First-principles data

[DFT-r2SCAN] normal spinel nickel aluminate: G = 66 GPa, elastic modulus = 180 GPa
[optB86b-vdW] Ta2Se [P4/nmm], (001) surface: work function φ = 3.90 eV
[DFT-r2SCAN] full-Heusler Ni2NbGa: G = 49 GPa, elastic modulus = 137 GPa
[DFT-HSE06] Ba2 O3 Zn1 [C2/c, No. 15]: calculated smallest direct band-gap energy Eg,dir = 4.44 eV, calculated electronic band gap Eg with SOC included = 4.43 eV, ρ = 6.15 g/cm³, formation energy ΔEcp relative to the most competing phases = -18 meV/atom
[HSEsol] Cd2 Mg2 Se3 Te1 [C2, No. 5]: calculated smallest direct band-gap energy Eg,dir = 2.29 eV, calculated electronic band gap Eg with SOC included = 2.12 eV, ρ = 4.67 g/cm³, formation energy ΔEcp relative to the most competing phases = 51 meV/atom
[DFT-r2SCAN] Sr2TaO4 [I4/mmm]: G = 67 GPa, elastic modulus = 174 GPa
[DFT-r2SCAN] B4 Rh8 Zn5 [Cmmm, No. 65], (010)-oriented surface: work function φ = 4.04 eV
[the study of a defect (r2SCAN, against HSE06's band edges)] rock-salt ZnO [Fm-3m], interstitial Cl: formation energy of the defect with the Fermi level at mid-gap, under growth conditions that favour it = 6.57 eV, interstitial E_f at EF = Eg/2 (elemental chemical potential) = 5.37 eV
[r2SCAN+rVV10] Lu2 Mg1 Te4 [P2/m, No. 10], (001)-oriented surface (remark: may be polar): surface energy per unit area = 0.83 J/m²
[r2SCAN+rVV10] Pd2 Se3 [Pmmn, No. 59]: magnetic moment = 0.00 μ_B/atom
[r2SCAN+rVV10] Ge1 Te3 Zr1 [C2/m, No. 12]: G = 13 GPa, elastic modulus = 33 GPa
[DFT-r2SCAN] Fe3 Ga2 Tc4 [P-1, No. 2]: G = 83 GPa, elastic modulus = 220 GPa
[r2SCAN+rVV10] Sc4SbS2 [Cmcm], (023) surface: surface energy per unit area = 1.20 J/m²
[r2SCAN+U] Ca5 O6 V1 [C2/m, No. 12]: largest site-resolved magnetic moment = 2.30 Bohr magnetons, saturation magnetic polarisation Js = 0.00 T, energy change from FM to the most stable non-FM ordering = -6 meV per magnetic atom
[r2SCAN+U] O4 W1 Y1 [Cmmm, No. 65]: ρ = 7.13 g/cm³, formation energy ΔEcp relative to the most competing phases = 74 meV/atom
[r2SCAN+U] Ga1 In7 O28 V8 [C2, No. 5] (remark: the magnetic order is undecided): magnetic moment = 0.18 μ_B/atom